DFT results

Within DFT-PBE, Ga2Al2Sb3As (#160) is found to have a compression modulus of 50 GPa.
Within PET-OMAD-S (machine-learned potential), In2GaTe2Se (P3m1) is found to have a compression modulus of 47 GPa.
HfTiTa2Si8 (#8) was studied in MACE-MPA-0 (machine-learned potential), where its compression modulus equals 168 GPa.
YSc2In2N5 (#107) was studied in MACE-MPA-0 (machine-learned potential), where its compression modulus equals 159 GPa.
Au8Pd4InBi3 (I4/mmm) was studied in PET-MAD-S 1.6 (machine-learned potential), where its compression modulus equals 116 GPa.
Within GFN1-xTB (tight binding), WTiMoS6 (#156) (remark: doubtful: it relaxed to a cell whose proportions differ from the given one's by over 8%) is found to have a compression modulus of 57 GPa.
CdHfO3 (R32) was studied in DFT-PBE, where its compression modulus equals 139 GPa.
MoGeSi (#107) was studied in PET-OMAD-S (machine-learned potential), where its compression modulus equals 186 GPa.
Within MACE-MPA-0 (machine-learned potential), Li2BaMgAsPO8 (#143) is found to have a compression modulus of 84 GPa.
Within DFT-PBEsol, MgCdZnO3 (Cm) is found to have a compression modulus of 119 GPa.
Within r2SCAN+D3(BJ)-ATM, rock-salt ZrC (Fm-3m) is found to have a compression modulus of 235 GPa. When it is measured, the bulk modulus is 220 GPa (single crystal, 298 K).
Within PET-OMat-S (machine-learned potential), Fe6AsP2 (P-6) is found to have a compression modulus of 196 GPa.
In5Al2P6As (#44) was studied in GFN1-xTB (tight binding), where its compression modulus equals 68 GPa.
Hf3CN2 (I4/mmm) was studied in DFT-PBE, where its compression modulus equals 253 GPa.
Within rVV10, Ga4Te3S (Cm) is found to have a compression modulus of 27 GPa.
Mg2SnSiN4 (#7) was studied in MACE-MPA-0 (machine-learned potential), where its compression modulus equals 135 GPa.
Fe2CoNi (#119) was studied in MACE-MPA-0 (machine-learned potential), where its compression modulus equals 169 GPa.
Within PET-OMat-S (machine-learned potential), Si5C3Sn2 (Cm) is found to have a compression modulus of 90 GPa.
Within DFT-PBEsol, Cd4HgTe5 (Imm2) is found to have a compression modulus of 41 GPa.
Within PET-OMat-S (machine-learned potential), Co2Ag2SiGe3 (#6) is found to have a compression modulus of 97 GPa.
TiPtSi2 (#31) was studied in PET-MAD-S 1.6 (machine-learned potential), where its compression modulus equals 148 GPa.
Within SevenNet-l3i5 (machine-learned potential), Ba4F4I3Cl (#107) is found to have a compression modulus of 18 GPa.
Within PET-OMat-S (machine-learned potential), CoAuIn2Al2 (#166) is found to have a compression modulus of 71 GPa.
Within PET-OMAD-S (machine-learned potential), Li3Ag (Fm-3m) is found to have a compression modulus of 26 GPa.
Within Stillinger-Weber (force field), Zn2Cd3SSe2Te2 (#8) is found to have a compression modulus of 58 GPa.
Sr3Zn6SbAs5 (#157) was studied in PET-OMAD-S (machine-learned potential), where its compression modulus equals 56 GPa.
MnCoPtNi (Pmm2) was studied in SevenNet-0 (machine-learned potential), where its compression modulus equals 148 GPa.
Within PET-MAD-S 1.6 (machine-learned potential), ZrTiSn2 (#31) is found to have a compression modulus of 97 GPa.
Bi2TeSe (#156) was studied in GFN1-xTB (tight binding), where its compression modulus equals 63 GPa.
Ga5AlSb6 (#21) was studied in MACE-MPA-0+D3(BJ) (machine-learned potential), where its compression modulus equals 56 GPa.
Within DFT-PBEsol, Ga4AlBi5 (#44) is found to have a compression modulus of 42 GPa.
CuVSSe (#25) was studied in PET-OMat-S (machine-learned potential), where its compression modulus equals 71 GPa.